First-principles data

According to SCAN, substitutional magnesium on the titanium site (Mg_Ti) in Ag2Ti2HfS6 (silver titanium hafnium sulfide) (No. 162) (25% Mg doping) has a density of states within about 0.4 eV of the Fermi level of 0.445 states/eV per atom. According to r²SCAN, MnCo2Ge (manganese cobalt germanide) (No. 225) has a density of states within about 0.4 eV of the Fermi level of 0.360 states/eV per atom, a spin polarisation near the Fermi level of 63.23 % and a largest spin moment on one atom of 3.226 μB. As measured, it has an ordered moment of 3.61 μB (for Mn, spin moment, neutron scattering). According to OFR2, the Cu-In-Sn compound CuInSn (No. 129) has a density of states within about 0.4 eV of the Fermi level of 0.378 states/eV per atom. According to WC, ordered Hf1.5Zr1.5CP (No. 8) has a density of states within about 0.4 eV of the Fermi level of 0.420 states/eV per atom.